## amorphous Al₂O₃ with 7.2 OH per 100 Å² of surface, reaction C3H9Si* + H2 → C3H10Si + H* at a full inhibitor layer of (diethylamino)trimethylsilane (bound by SiMe3(NEt2) + H* → SiC3H9* + C4H11N; 2.7 per nm²), A = 1.11 nm² per cell
r²SCAN+rVV10 results
remark: this method missed its lab check on layers' densities and losses; one patch of a glass that a learned potential made; the slab has a lower form
activation barrier (from the adsorbed state): 2.19 eV
transition-state energy (relative to the separated reactants): 2.14 eV
reaction energy (from the separated reactants to the adsorbed products): 1.06 eV
reaction energy (from the separated reactants to the separated products): 1.42 eV
desorption energy of the gaseous product: 0.36 eV

## gas-phase reaction Al(nPr)Cl2 → AlHCl2 + propene
transition-state theory on PBE0-D3(BJ) results
remark: not checked against measurements; the saddle lies below the separated products
log10 of the high-pressure rate constant in s⁻¹ (200 °C): -2.1
log10 of the high-pressure rate constant in s⁻¹ (300 °C): 0.5
log10 of the high-pressure rate constant in s⁻¹ (400 °C): 2.4